tetragonal Fe3Al5 (#123); MEAM (force field); cell volume per atom: 13.5 Å³/atom
hexagonal BaPd6Si4 (#187), gallium atom occupying a silicon lattice site (8-fold site), 1 in 12; r²SCAN; substitution energy E_sub: -0.22 eV
TiTaZnC, (11-20) slab, about 9 Å thick (on the ordered crystal's own axes); HSE; calculated VBM–CBM gap: 0.00 eV
cubic LiPd2 (#227), gold atom occupying a lithium lattice site, 1 in 8; PET-OMat-S (machine-learned potential); substitution energy E_sub: 0.94 eV
rhombohedral B2PSb (#160), germanium atom occupying an antimony lattice site, 1 in 7; HSE; calculated largest gap near EF: 0.674 eV; calculated electronic gap between occupied and empty levels: 0.000 eV
tetragonal VRu3Si2 (#123), (110) face, 4.1 Å film; MACE-MPA-0 (machine-learned potential); specific surface energy: 1.93 J/m2
MgAg6Al (P-6m2), neutral N interstitial, 24-atom cell, from the pure elements; GGA-PBEsol; energy of formation: 1.17 eV
monoclinic Zr2Pt3Si4 (#14), neutral silicon vacancy (11-fold site), 36-atom cell; GGA-PBEsol; electronic density of states near the Fermi level (within about 0.4 eV): 0.412 states/eV per atom
NaMgLaTeO6 (P21/m), Nb substituting for Te, 1 in 4; HSE; calculated largest gap near EF: 4.456 eV; calculated electronic gap between occupied and empty levels: 0.491 eV; total magnetic moment per cell: 1 μ_B; maximum atom-resolved spin moment: 0.431 μ_B
Y3Co2Sn3 (C2/m), (010) surface, 8.6 Å film; MACE-MPA-0 (machine-learned potential); specific surface energy: 1.34 J/m2
trigonal RuPd2O6 (#162); optB88-vdW; cell volume per atom: 11.6 Å³/atom
orthorhombic MoPt6Ni5 (#65), copper atom occupying a platinum lattice site (next to 2 Mo, 6 Ni and 4 Pt), 1 in 18; BEEF-vdW (remark: doubtful); total magnetic moment per cell: 6.41 μ_B